[PBE] TaCuS2 (P6_3mc), Zr substituting for Ta (Zr(Ta)), site fraction 1/8: DOS near EF (about ±0.4 eV) = 0.098 states/eV per atom
[PBE+D3(BJ)] tetragonal stannous oxide: DOS near EF (about ±0.4 eV) = 0.044 states/eV per atom, Voigt–Reuss–Hill shear modulus = 25.82 GPa, Hill-averaged Young's modulus = 63.95 GPa, elastic tensor component C11 = 92.05 GPa, elastic tensor component C12 = 81.48 GPa, elastic tensor component C13 = 13.18 GPa
[r2SCAN] Sr2Sc2CAs2 (P-6m2), neutral Sc monovacancy (V(Sc)) (3-fold site), supercell of 28 atoms (remark: doubtful: the cell, or its vacuum, may be too small for this result): DOS near EF (about ±0.4 eV) = 0.400 states/eV per atom
[PBEsol] LaTi3Si4 (Pm), neutral Si monovacancy (V(Si)) (site 2 of 4), supercell of 32 atoms: DOS near EF (about ±0.4 eV) = 0.642 states/eV per atom